Computed values

MgGa3GeN5 (Cmc21, #36) | r2SCAN | ΔHf -0.65 eV atom⁻¹
YScC (R3, #146) | r2SCAN | ΔHf -0.40 eV atom⁻¹
Bi2Sc6N3S2 (P-3m1, #164) | r2SCAN | volume 17.4 Å³/atom
Al2VO4 (Pmma, #51) | r2SCAN+U | volume 9.8 Å³/atom
InTe3 (P4/nmm), (001) surface | r2SCAN+rVV10 | surface energy γ 0.19 J/m2
Ti2CdN (R-3m, #166) | r2SCAN | ΔHf -1.09 eV atom⁻¹
CaMg2Se3 (P-3m1, #164) | r2SCAN+rVV10 | net spin moment 0.00 Bohr magnetons per atom
YNiWO6 (Pna21, #33) | r2SCAN+U | shear modulus G 90 GPa | elastic modulus 230 GPa
Co2Ga2Rh3Te8 (P-3m1) | r2SCAN+rVV10 | net spin moment 0.00 Bohr magnetons per atom
FeAsO3 (C2/m) | r2SCAN+U | volume 17.9 Å³/atom
Ta2NbRu(331) (Fm-3m, #225) | r2SCAN | work function 4.07 eV
OsIr2 (Cmcm, #63) | r2SCAN | mass per unit volume 22.48 g/cm3 | formation energy with respect to competing phases 43 meV per atom | cohesive energy (E_coh) 7.42 eV atom⁻¹ | total DOS at the Fermi energy 0.98 per eV per atom
Y3Al2B3O12 (Ia-3d, #230) | r2SCAN | incompressibility 229 GPa
MnC4O5N (C2/c) | HSE06 | calculated band gap 3.65 eV
La2Mn3RhP4 (P-4m2, #115) | r2SCAN | volume 18.3 Å³/atom
Cs2BeTiS4 (Fddd) | HSE06 | calculated band gap 3.27 eV